Simulation summary

Crystal & Case & Functional & Remark & Energy of the oxygen vacancy filling reaction with half a molecule of F₂ (defect charge 0 unfilled and +1 filled, Fermi level at the conduction band minimum, negative if favoured) [eV] & Energy of the oxygen vacancy filling reaction with half a molecule of F₂ (defect charge +2 unfilled and +1 filled, Fermi level at the conduction band minimum, negative if favoured) [eV] \\
\hline
F on O's site in amorphous InGaZnO4 of low density (5.53 g/cm³) & at an O site originally bonded to Ga at 1.81 Å, Ga at 1.90 Å, In at 2.14 Å & HISS & a learned potential made the glass; not checked against measurements; one site in one model & -4.59 & -4.80 \\